Simulation summary

* HfO2 (Pca21), Mg on Hf's site next to Ta on Hf's site: HSE (remark: some electrons of Mg_Hf–Ta_Hf(-5) may be the host's own; Mg_Hf–Ta_Hf(-5) may not be converged) net spin moment (charge -5) 0 μB